Calculated properties

With r²SCANh, we obtain for InWN3 (space group Pmc21) (+3% biaxial strain in the (001) plane, other dimensions held) a strong-absorption onset (α = 10 μm⁻¹) of 2.392 eV, a reflectance at 589 nm of 35.71 %, a refractive index at 589 nm of 3.954, an Im(ñ) at 589 nm of 0.241, a refractive index at 193 nm of 2.109 and an Im(ñ) at 193 nm of 1.922.